schafarzikite-type CoAs2O4 by r2SCAN+U, Reuss's bound at 300 K -> Reuss bulk modulus at 300 K by r2SCAN+U 60.7 GPa